{"formula": "Pca2₁ ZrO₂ with 3.12% Sr on cation sites, compensated by vacancies on 1.56% of O sites", "case": "(001) film, -2% biaxial strain, one Zr₃₁SrO₆₃ SQS", "xc": "DFT-r2SCAN", "remark": "not checked against measurements", "mean static dielectric constant at fixed strain": 24.2, "ε_⊥ (static, normal to the film plane, fixed strain)": 27.4, "direction-averaged optical permittivity": 4.98, "clamped static relative permittivity along a (long axis)": 20.7, "static dielectric constant along b at fixed strain": 24.4, "polar-axis (c) static dielectric constant, strain-clamped": 27.4}
{"formula": "amorphous In-Ga-Zn oxide (In:Ga:Zn = 4:2:3)", "case": "O atom (bonded to 2 In and 2 Zn; 3.72 Å from the defect) at interstitial H (charge -1; as a hydroxyl; nearest metals In at 2.4 Å, In at 2.5 Å, Ga at 2.9 Å, Ga at 2.9 Å and In at 3.1 Å)", "xc": "DFT-r2SCAN", "remark": "such values missed their lab check; a learned potential made the glass; it may ionize in a larger cell; metals trap two of the electrons, and in HSE06 such forms are almost never as stable as charge +1; includes a lasting rearrangement of the glass", "C_Q (e²qQ/h) of ¹⁷O [MHz]": 2.05, "EFG asymmetry parameter η": 0.27}
{"formula": "amorphous InGaZnO4 of low density (5.24 g/cm³)", "case": "O atom (bonded to 1 In, 1 Ga and 2 Zn; 2.55 Å from the defect) at an O vacancy (charge 0; the missing O was bonded to 1 In, 1 Ga and 2 Zn; nearest metals Ga at 1.5 Å, In at 1.9 Å, Zn at 2.4 Å, Zn at 2.5 Å and Zn at 3.6 Å)", "xc": "DFT-r2SCAN", "remark": "such values missed their lab check; a learned potential made the glass", "C_Q (e²qQ/h) of ¹⁷O [MHz]": 3.86, "EFG asymmetry parameter η": 0.54}
{"formula": "amorphous Al2O3 with 7.2 F per nm²", "case": "N atom (bonded to 2 C and Si, and to Al of the surface) of intact adsorbed SiH3(NiPr2), coverage 0.90 per nm²", "xc": "HSE06 ΔSCF on r²SCAN+rVV10 geometries", "remark": "not checked against measurements; one small patch, and a learned potential made the glass; the surface is metastable, as it has a lower form; a bond of the surface opens", "N 1s BE shift from the gas-phase SiH₃(NiPr₂) value for N with bonds to 2 C and Si [eV]": 2.40}
{"formula": "gaseous V(OMe)3⁻", "case": "quartet, anion of: trimethoxovanadium", "xc": "ωB97X-D3(BJ)", "zero-point vibrational energy [eV]": 3.289}
{"formula": "bimolecular gas-phase exchange InCl₃ + AlH(CH₃)₂ → InHCl₂ + Al(CH₃)₂Cl", "xc": "ωB97X-D3(BJ)", "r_In–H (new bond in product 1) [Å]": 1.69, "Mayer bond order of the new In-H bond in the first product": 0.95, "q_Hirshfeld(In) in product 1 [e]": 0.62, "Al-Cl distance (new bond, second product) [Å]": 2.11, "Mayer's bond order for the new aluminum-chlorine bond in the second-listed product": 1.14, "Al Hirshfeld charge (product 2) [e]": 0.58}
{"formula": "reaction SiH₃Br(g) → SiH₂Br(g) + H(g)", "xc": "ωB97M-V//ωB97X-D3(BJ)", "remark": "not checked against measurements", "bond dissociation energy at 0 K [eV]": 3.88}
{"formula": "isolated neutral F–Hf diatomic system", "case": "lowest-energy state found, ratio of the interatomic potential to the unscreened nuclear repulsion", "xc": "scalar-relativistic r²SCAN", "remark": "not checked against measurements; lacks spin-orbit coupling, which matters here", "Coulomb screening factor for atoms 1.4 Å apart": 1.63e-05, "Coulomb screening factor for atoms 1.5 Å apart": -0.000558, "Coulomb screening factor for atoms 1.6 Å apart": -0.000942}
{"formula": "solution equilibrium C₇H₅NO₄ ⇄ C₇H₄NO₄⁻ + H⁺ (solvent: water)", "case": "ligand, in any protonation state: dipicolinate", "xc": "PBE0-D3(BJ)/SMD//B3LYP-D4 with 12 explicit outer waters", "remark": "the method's mean absolute error on like measurements is 1.6 log units", "ionisation constant pKa at 25 °C": 0.1}
{"formula": "GaAl7N8", "sg": "Cm", "case": "S on N's site, an ordered alloy, on the 4b site with 4 Al neighbours at a mean 1.89 Å, with the pure elements as reservoirs", "xc": "rev-vdW-DF2 with HSE06 band edges", "remark": "a lower state may be missing; not converged with the cell's size; not checked against measurements", "E_form (E_F at midgap) [eV]": 2.26, "most stable charge state with the Fermi level at midgap [e]": 1}
{"formula": "uncovered W(110) compared with a SiOCH surrogate, methylated amorphous SiO₂ carrying 2.8 Si-bound CH₃ and 1.4 OH per nm²", "case": "initial uptake of bis(ethylcyclopentadienyl)ruthenium after the inhibitor acetylacetone (enol) (100 Pa; a full layer wherever it stays), precursor pressure at the surface 10 Pa", "xc": "transition-state theory on optB88-vdW//r²SCAN+rVV10 (no better than guessing on published processes)", "remark": "r2SCAN+rVV10 missed its lab check on sticking probabilities; first steps on ideal surfaces, not a film's selectivity; one patch of a glass that a learned potential made; the slab may have a lower form; this approach missed its lab check on selectivity; uptake on SiOCH may be too high; uptake on W(110) may be too high", "log10(R_W(110)/R_SiOCH) for uptake at 250 °C": -0.1, "log10(R_W(110)/R_SiOCH) for uptake at 350 °C": -0.9}
{"formula": "hydroxylated monoclinic HfO₂(-111) with 2.3 terminal OH, 2.3 bridging OH and 2.3 H₂O per nm², with H₂ adsorbed", "case": "molecular adsorption, coverage 0.76 nm⁻²", "xc": "r²SCAN+rVV10", "shortest adsorbate–surface H–Hf distance [Å]": 2.59, "largest Δd(H-H) on adsorption [Å]": 0.011}
{"formula": "a-SiO₂ with a surface Si-CH₃ concentration of 4.1 × 10¹⁴ cm⁻²", "case": "etch step (*O)3Si(CH3) + HF(g) → (*O)2SiF(CH3) + *OH (HF breaking the Si-O back bond), surface Si with pre-reaction bonds to O of 1.61, 1.64 and 1.66 Å and to C of 1.84 Å, of which the 1.66 Å one breaks, lateral cell area 1.45 nm²", "xc": "RPBE//r²SCAN+rVV10", "remark": "r2SCAN+rVV10 missed its lab check on barriers; may include the release of crowding strain; one patch of a glass that a learned potential made; one site of one small amorphous model", "ΔE‡ relative to the adsorbed reactants [eV]": 1.36, "saddle-point energy relative to the separated-reactant asymptote [eV]": 1.14, "E_a,rev [eV]": 2.84}
{"formula": "gas-phase dissociative ionization e⁻ + Ga(EtCp)Me → Ga(EtCp) + CH3⁺ + 2 e⁻", "xc": "PBE0-D3(BJ)//ωB97X-D3(BJ)", "remark": "not checked against measurements", "0 K thermochemical threshold energy [eV]": 10.35}
{"formula": "Cd₃Y", "sg": "Fm-3m, No. 225", "case": "r2SCAN-relaxed structure", "xc": "DFT-r2SCAN", "v_F (Fermi-surface average) [×10⁵ m/s]": 9.19}
{"formula": "In-Ga-Zn oxide (amorphous, 5:1:6 metal atomic ratio)", "case": "Zn atom (bonded to 4 O; 3.54 Å from the defect) at an O vacancy holding one H (charge -1; as H on metal; the missing O was bonded to 2 In and 2 Zn; nearest metals Zn at 1.8 Å, In at 2.0 Å, Zn at 2.3 Å, In at 2.7 Å and In at 3.7 Å)", "xc": "DFT-r2SCAN", "remark": "such values missed their lab check; a learned potential made the glass; it may ionize in a larger cell; metals trap two of the electrons, and in HSE06 such forms are almost never as stable as charge +1", "⁶⁷Zn quadrupole coupling constant (C_Q) [MHz]": 13.2, "EFG asymmetry parameter η": 0.58}
{"formula": "In-Ga-Zn oxide (amorphous, 3:1:2 metal atomic ratio)", "case": "In atom (bonded to 5 O at 2.10 to 2.20 Å), quenched structure 4, no defects", "xc": "LAK on r²SCAN geometries", "remark": "such values missed their lab check, which had only other elements; a learned potential made the glass; the sign means little, as η is near 1", "¹¹⁵In quadrupolar coupling constant C_Q [MHz]": -145}
{"formula": "otherwise H-covered 4H-SiC(000-1)", "case": "reaction CH3Cl(g) → CH3* + Cl* (dissociative adsorption) at two neighbouring top atoms (bare C and bare C), A = 0.98 nm² per surface cell", "xc": "transition-state theory on HSE06-D3(BJ)//r²SCAN+rVV10", "remark": "r2SCAN+rVV10 missed its lab check on barriers; a higher saddle may lie on the way; a spin crossing wasn't calculated", "log10 of the reaction rate per free site in s⁻¹ from the gas at 1 Torr and 1100 °C": 0.0, "log10 of the reaction rate per free site in s⁻¹ from the gas at 1 Torr and 1350 °C": 0.6, "log10 of the reaction rate per free site in s⁻¹ from the gas at 1 Torr and 1600 °C": 1.0}
{"formula": "Si(100)-(2×1):F with one F on each dimer atom", "case": "etch step (*Si)2(*SiF)Si• + F2(g) → (*Si)2(*SiF)SiF + F(g) (the dangling bond taking F from F2), surface area of 1.18 nm² per cell", "xc": "HSE06-D3(BJ)//r²SCAN+rVV10 with a ωB97M-V cluster correction", "remark": "not checked against measurements; other bonds change too", "ΔE_rxn (separated reactants → separated products) [eV]": -4.23}
{"formula": "gas-phase dissociative ionization e⁻ + C6H5F → C6H4F (SMILES Fc1[c]cccc1) + H⁺ + 2 e⁻", "case": "parent molecule: fluorobenzene", "xc": "ωB97M-V//ωB97X-D3(BJ)", "0 K thermochemical threshold energy [eV]": 18.40}
{"formula": "F⁻-assisted Si–O hydrolysis step in the aqueous etching of SiO₂ (modeled by the Si(OH)₂F-OSi(OH)₃ cluster)", "case": "1 M etchant, 3 more waters treated explicitly, associative channel", "xc": "PBE0-D3(BJ)/SMD//B3LYP-D4", "remark": "this method missed its lab check; the change with temperature is unreliable", "log₁₀(k_TST/s⁻¹) per bond (80 °C, [etchant] = 1 M)": 2.9}
{"formula": "adsorbate-free W (110) facet", "case": "N atom (bonded to 3 C, and to W of the surface; one of 2 alike) of intact adsorbed 1,3-dimethylimidazol-2-ylidene, surface coverage 0.88 nm⁻²", "xc": "r²SCAN+rVV10", "shortest N-C bond distance [Å]": 1.46, "longest N–C bond [Å]": 1.47, "adsorbate–surface N–W bond length [Å]": 2.10, "perpendicular height above the outermost heavy atom of the adsorbate-free substrate [Å]": 2.1}
{"formula": "substitutional In on one Al site 4.0 Å below the Al-terminated Al₃Ta(110) surface", "xc": "RPBE on rescaled rev-vdW-DF2 geometries", "remark": "the same calculation in rev-vdW-DF2 missed its lab check on pure metals", "In-on-Al defect formation energy E_f (chemical potentials: gas-phase InH₃ − 3/2 H₂ for In, elemental solid for Al) [eV]": -0.36}
{"formula": "RhSi", "sg": "P2₁3, No. 198", "case": "freestanding 0.81-nm-thick (111)-oriented thin film, thickness: 12 atomic layers, surfaces: nonequivalent, top termination: Rh, cut 0.81 Å above the next Si layer", "xc": "RPBE on rescaled r²SCAN geometries", "remark": "not checked against measurements", "energy per atom relative to the bulk crystal at 0 K [eV/atom]": 0.332, "energy relative to bulk, normalised to the nominal surface area (T = 0 K) [J m-2]": 1.64}